Computed values

| Crystal | Space group | System | Theory | Remark | Result |
|---|---|---|---|---|---|
| zinc-blende InP | F-43m | interstitial In, net spin 0 μB at charge +3 and 1 μB at charge +2 | DD-r²SCAN | such values missed their lab check | PL band width W(0 K) for electron capture by the +3 state 0.16 eV; emission linewidth at 0 K for hole capture by the +2 charge state 0.17 eV |
| amorphous oxide with a metal composition of In:Ga:Zn = 3:1:2 | - | metal with a share of the trapped electrons at an O vacancy holding one H (charge -1; with two electrons trapped on metals) | r²SCAN ΔSCF | not checked against measurements; a learned potential made the glass; most sites may ionize in a larger cell; some sites aren't minima in HSE06; most sites are probably less stable than at charge +1 | intersite spread in the chemical shift of the Ga 2p photoelectron binding energy (1σ, restricted to the 6 sites where that atom is Ga) 0.17 eV |
| a-SiO₂ (1 OH : 6 Si) with a single Ge interstitial | - | charge +2, Fermi level at mid-gap, mean over cells' lowest sites | DFT (r2SCAN) | not checked against measurements; the glass is a bond-switching model | dissolution energy relative to bulk Ge 3.11 eV; solution energy relative to an isolated Ge atom -0.77 eV |
| otherwise H-covered diamond(110) | - | reaction H(g) + NH2* → NH* + H2(g) (abstraction by a radical) at a surface C atom, a neighbouring C bears H, 1.07 nm² cell | transition-state theory on r²SCAN+rVV10 | this method missed its lab check on barriers | base-10 logarithm of the per-site rate (s⁻¹, per free site) of barrier crossing from the gas at 1 Torr and 700 °C 5.2; base-10 logarithm of the per-site rate (s⁻¹, per free site) of barrier crossing from the gas at 1 Torr and 900 °C 5.1; base-10 logarithm of the per-site rate (s⁻¹, per free site) of barrier crossing from the gas at 1 Torr and 1100 °C 5.0 |
| gallium zinc oxide (amorphous, 1 Ga per 1 Zn) | - | Zn atom (bonded to 5 O; 2.65 Å from the defect) at an O vacancy with one H 2.2 Å away (charge -1; as H on metal; the missing O was bonded to 1 Ga and 3 Zn; the metals nearest to the vacant site are Ga at 1.5 Å, Zn at 1.7 Å, Zn at 1.8 Å, Zn at 2.0 Å and Ga at 3.3 Å) | DFT (r2SCAN) | such values missed their lab check; a learned potential made the glass; metals trap two of the electrons | electric quadrupole interaction constant C_Q(⁶⁷Zn) 14.8 MHz; quadrupolar asymmetry 0.50 |
| gallium zinc oxide (amorphous, 2 Ga per 1 Zn) | - | Ga atom (bonded to 4 O; 3.65 Å from the defect) at an O vacancy (charge 0; the missing O was bonded to 2 Ga and 1 Zn; nearest metals Ga at 1.4 Å, Ga at 1.6 Å, Zn at 2.4 Å, Ga at 3.1 Å and Ga at 3.3 Å) | DFT (r2SCAN) | not checked against measurements; a learned potential made the glass; with the core hole its sign may differ | initial-state Ga 1s core-level binding energy shift relative to the Ga average in the defect-free film -0.43 eV; initial-state gallium 1s core-electron binding energy minus that of the same atom without the defect -0.21 eV |
| an intermediate of the gas-phase ligand exchange Rh(CH3)2Cl + Al(CH3)3 → Rh(CH3)3 + Al(CH3)2Cl | - | singlet, with both the old and the new bonds | ωB97M-V//ωB97X-D3(BJ) | not checked against measurements | relative enthalpy ΔH at 298 K (isolated reactants taken as zero) -181.4 kJ mol⁻¹ |
| fluorinated α-Al₂O₃ (0001) with terminal and bridging F coverages of 5.1 and 5.1 nm⁻² | - | recoil ejection of AlF2 from the surface, kick along the outward normal to the group AlF2 as a whole with ligands that it shared with its neighbours, which has 2 Al-O and 2 F-Al bonds to the surface and whose Al lies 1.61 Å below the highest atom, 1.37 nm² cell at 0 K, one trajectory after a recoil of 14.82 eV | r²SCAN molecular dynamics | - | AlF₂ kinetic energy perpendicular to the surface at 91.7 fs 1.85 eV |